First-principles data

When the Sn_Zr defect in zirconium disilicide (space group Cmcm, orthorhombic) (chemical potentials bounded by the elemental phases or spontaneous vacancy formation, competing compounds not considered) is calculated with PBEsol on r2SCAN geometries (remark: not checked against measurements), the heat of solution of bulk tin at the Zr-rich limit is 5.11 eV and the heat of solution of bulk tin at the Si-rich limit is 2.83 eV.
When interstitial Pt in NbC (space group Fm-3m) is calculated with r²SCAN (remark: not checked against measurements; it pushes an atom of C off its site), the solution energy of Pt relative to bulk Pt is 7.26 eV.